Simulation summary

crystal	space group	functional	lowest zone-center optical phonon frequency (negative if imaginary) [1/cm]
InAlTe3	R3m	optB88-vdW	-55.08